Computed values

When Ru diffusion by exchange with a vacancy in orthorhombic TiSi (Pnma) (replacing titanium, paired with a titanium vacancy, with b < c < a) is calculated with RPBE on r²SCAN geometries (remark: not checked against measurements), the solute-vacancy binding energy (positive if they attract) is 0.44 eV.
We ran r²SCAN+rVV10//rev-vdW-DF2 on cyclo[C(O)CH2CH2CCHCH2CH2CH]_ad + O_ad → cyclo[C(O)CCH2CH2CHCCH2CH2]_ad + OH_ad on the (111) surface of Pt (remark: the same calculation in rev-vdW-DF2 missed its lab check) and found that its activation barrier from the separately adsorbed reactants is 1.18 eV.
When 3C-SiC (F-43m) with S on 3.12% of the C sites (1.5×10²¹ cm⁻³) (periodic array of neutral dopants, at the undoped r2SCAN lattice, no spin-orbit coupling) is calculated with TASK on r²SCAN geometries (remark: the same calculation in HSE06 missed its lab check; the mass is rough, as the band is strongly mixed), the optical effective mass of the electrons is 0.385 m_e and the unscreened plasma energy is 3.29 eV.
When outward diffusion of H at the Ru(10-11) surface (the most weakly bound atom of an adsorbed layer of 15.1 H atoms/nm² (10 per cell), with the others left on the surface, from its most stable site 2.15 to 4.3 Å deep to that up to 2.15 Å deep) is calculated with BEEF-vdW on rescaled rev-vdW-DF2 geometries (remark: not checked against measurements; not the effective barrier, as the route passes a lower minimum that would trap the atom), the energy of the saddle point relative to the starting site (without zero-point energy) is 0.55 eV.
We ran r²SCAN+rVV10 on zinc blende Zn0.67Mg0.33O with Sr on 4.17% of the cation sites (stress-free, one quasi-random Zn30Mg16Sr2O48 cell) (remark: not checked against measurements) and found that its lattice constant a is 4.578 Å.
When the complex formed by substitutional Mg on the Ga site and a F interstitial in alpha-GaN (defect charge 0, Cs point symmetry) is calculated with PBEsol at r²SCAN's lattice, the bond length F-N (at the defect) is 1.504 Å and the bond length Mg-F (at the defect) is 1.874 Å.
When the reaction O-Ni(iPr-amd)* + N2H4 → O-Ni(NHNH2)* + HiPr-amd (co-reactant's ligand exchange; following O-H* + Ni(iPr-amd)2 → O-Ni(iPr-amd)* + HiPr-amd; the grafted Ni is bonded to one O and one OH of the surface; iPr-amd = N,N'-diisopropylacetamidinato) on hydroxylated (101) surface of α-cristobalite SiO2, 4.9 OH nm⁻², all single silanols (1.63 nm² supercell) is calculated with ωB97M-V//r²SCAN+rVV10 (remark: r2SCAN+rVV10 missed its lab check on barriers; a higher saddle may lie on the way; a spin crossing wasn't calculated; the reference surface isn't in its lowest form; the reference surface relaxed to a lower form; the surface rearranged as it relaxed), the activation barrier (from the adsorbed state) is 1.14 eV, the transition-state energy (relative to the separated reactants) is 0.03 eV and the reverse barrier (from the adsorbed products) is 0.16 eV.
When the complex formed by substitutional Nb on the Sn site and substitutional Zn on the Sn site in rutile SnO2 (+1 charge state, S = 1, near-C1 symmetry) is calculated with DFT-HSE06, the net spin on all the Nb atoms is 0.00 electrons, the net spin on all the O atoms is 2.04 electrons, the net spin on all the Sn atoms is -0.03 electrons and the net spin on all the Zn atoms is 0.00 electrons.
When the complex formed by substitutional S on the O site and substitutional Ta on the Hf site in monoclinic HfO2 (charge +1, on the O site with 3 Hf at 2.04 to 2.14 Å, atom: S with 1 Ta at 2.32 Å, 4 Hf at 2.40 to 3.21 Å and 8 O at 2.64 to 2.99 Å, part of the defect) is calculated with r²SCAN ΔSCF (remark: such values missed their lab check, which had only other elements), the core-level S 2p binding-energy shift (relative to S on O's site at charge 0) is 0.48 eV, the initial-state part of the S 2p shift (relative to S on O's site at charge 0) is 0.56 eV and the final-state (screening) part of the S 2p shift (relative to S on O's site at charge 0) is -0.08 eV.
When gaseous C5Me5H (name: pentamethylcyclopentadiene) is calculated with G0W0@ωB97X-D3(BJ)//ωB97X-D3(BJ), the binding energy of occupied level 7 (counted from the highest, with levels of like energy grouped) is 13.3 eV, the binding energy of occupied level 8 (counted from the highest, with levels of like energy grouped) is 13.8 eV, the binding energy of occupied level 9 (counted from the highest, with levels of like energy grouped) is 14.0 eV, the binding energy of occupied level 10 (counted from the highest, with levels of like energy grouped) is 14.4 eV, the binding energy of occupied level 11 (counted from the highest, with levels of like energy grouped) is 14.6 eV and the binding energy of occupied level 12 (counted from the highest, with levels of like energy grouped) is 14.9 eV.
When an O atom (bonded to 4 In; 3.74 Å from the defect) at an O vacancy with one H 2.6 Å away (charge -1; as H on metal; the missing O was bonded to 3 In; the metals nearest to the vacant site are In at 1.6 Å, In at 2.2 Å, In at 2.5 Å, In at 2.8 Å and Ga at 3.0 Å) in amorphous In-Ga oxide (In:Ga = 3:1) is calculated with HSE06 on r²SCAN geometries (remark: such values missed their lab check; a learned potential made the glass; it may ionize in a larger cell; metals trap two of the electrons, and in HSE06 such forms are almost never as stable as charge +1), the quadrupole coupling C_Q of ¹⁷O is 2.65 MHz.
When Cu on Y's site in cubic Y2O3 (Ia-3) (charge -1, spin 1/2, on the Y site with 6 O at a mean 2.28 Å, about C1 symmetry, nucleus: Y with 6 O at 2.24 to 2.37 Å, 4.06 Å from the atom with the most spin) is calculated with PBEsol on HSE06 geometries, the net spin on the atom (in its Voronoi cell) is 0.004 electrons.